First-principles data

Within r2SCAN+rVV10, Ba3Hg2Sb4 (C2/m) is found to have a width of the photon-energy range with indefinite permittivity of 0.00 eV, a C* of 1, a L* of 73, a CIELAB a* of 0.00, a b* of 0.00 and a solar absorption efficiency of a flat surface of 59 %. NaLi3Pt2 (P-6m2) was studied in r2SCAN+rVV10, where its width of the photon-energy range with indefinite permittivity equals 0.51 eV, its C* equals 6, its L* equals 77, its CIELAB a* equals -4, its b* equals -4 and its lowest plasma energy ħω_p over all polarisations equals 3.63 eV. Sc2Al (P63/mmc) was studied in r2SCAN meta-GGA, where its width of the photon-energy range with indefinite permittivity equals 0.00 eV, its C* equals 4, its L* equals 73, its CIELAB a* equals 3, its b* equals 3 and its lowest plasma energy ħω_p over all polarisations equals 2.67 eV. Within r2SCAN meta-GGA, Li3Pd2ZnGe2 (P-4m2) is found to have a width of the photon-energy range with indefinite permittivity of 0.00 eV, a C* of 28, a L* of 70, a CIELAB a* of 28, a b* of 0.00 and a lowest plasma energy ħω_p over all polarisations of 6.22 eV. BiSb2Te (R-3m) was studied in r2SCAN meta-GGA, where its width of the photon-energy range with indefinite permittivity equals 0.00 eV, its C* equals 0.00, its L* equals 98, its CIELAB a* equals 0.00, its b* equals 0.00 and its lowest plasma energy ħω_p over all polarisations equals 10.39 eV. Within r2SCAN meta-GGA, Ca2PdAs (Fm-3m) is found to have a width of the photon-energy range with indefinite permittivity of 0.00 eV, a C* of 6, a L* of 75, a CIELAB a* of -2, a b* of -6 and a lowest plasma energy ħω_p over all polarisations of 4.18 eV. LiMg2In (P4/mmm) was studied in r2SCAN meta-GGA, where its width of the photon-energy range with indefinite permittivity equals 0.00 eV, its C* equals 1, its L* equals 90, its CIELAB a* equals 0.00, its b* equals 1 and its lowest plasma energy ħω_p over all polarisations equals 6.73 eV. Within r2SCAN meta-GGA, CaYAl4 (F-43m) is found to have a width of the photon-energy range with indefinite permittivity of 0.00 eV, a C* of 7, a L* of 82, a CIELAB a* of -7, a b* of 1 and a lowest plasma energy ħω_p over all polarisations of 4.38 eV. Within r2SCAN meta-GGA, BaAgO2 (P42/mmc) is found to have a width of the photon-energy range with indefinite permittivity of 0.00 eV, a C* of 7, a L* of 56, a CIELAB a* of -2, a b* of 7 and a lowest plasma energy ħω_p over all polarisations of 2.66 eV. Ir6GeP2 (P-3m1) was studied in r2SCAN meta-GGA, where its width of the photon-energy range with indefinite permittivity equals 0.00 eV, its C* equals 11, its L* equals 69, its CIELAB a* equals 10, its b* equals -5 and its lowest plasma energy ħω_p over all polarisations equals 6.59 eV. Hg9O2 (C2/m) was studied in r2SCAN+rVV10, where its width of the photon-energy range with indefinite permittivity equals 0.00 eV, its C* equals 5, its L* equals 82, its CIELAB a* equals 2, its b* equals 4 and its lowest plasma energy ħω_p over all polarisations equals 1.69 eV. Within r2SCAN+rVV10, Sc2RhH2 (I4/mmm) is found to have a width of the photon-energy range with indefinite permittivity of 0.00 eV, a C* of 13, a L* of 65, a CIELAB a* of 12, a b* of -4 and a lowest plasma energy ħω_p over all polarisations of 3.84 eV. Within r2SCAN meta-GGA, Li2Ga2Al (R-3m) is found to have a width of the photon-energy range with indefinite permittivity of 0.00 eV, a C* of 5, a L* of 88, a CIELAB a* of -3, a b* of 4 and a lowest plasma energy ħω_p over all polarisations of 6.34 eV. Within r2SCAN meta-GGA, SrSn2As2 (R-3m) is found to have a width of the photon-energy range with indefinite permittivity of 0.00 eV, a C* of 8, a L* of 73, a CIELAB a* of 2, a b* of -7 and a solar absorption efficiency of a flat surface of 54 %. Within r2SCAN meta-GGA, TiPtSi (Pnma) is found to have a width of the photon-energy range with indefinite permittivity of 0.00 eV, a C* of 1, a L* of 77, a CIELAB a* of 1, a b* of 1 and a solar absorption efficiency of a flat surface of 45 %. Within r2SCAN meta-GGA, YBiTe2 (Cmcm) is found to have a width of the photon-energy range with indefinite permittivity of 0.00 eV, a C* of 2, a L* of 75, a CIELAB a* of 2, a b* of 0.00 and a lowest plasma energy ħω_p over all polarisations of 0.68 eV.